Calculated properties

a Ge vacancy near the interface of SiO2 on relaxed Si0.25Ge0.75(001), 6.1 Å into the Si0.25Ge0.75 from interface 2, at a site bonded to 3 Ge + 1 Si | HSE06 (remark: one site in one model; a nearby site is lower; a lower state of another sort isn't counted; this method missed its lab check) | defect level above the Si0.25Ge0.75 VBM for a change of charge from -1 to -2 with atoms frozen in the initial-state geometry 0.72 eV | lattice relaxation energy following the vertical -1 → -2 transition 0.11 eV | defect level above the Si0.25Ge0.75 VBM for a change of charge from -2 to -1 with atoms frozen in the initial-state geometry 0.41 eV | lattice relaxation energy following the vertical -2 → -1 transition 0.20 eV | mass-weighted structural difference between the equilibrium geometries in charge states -1 and -2 6.7 amu^½ Å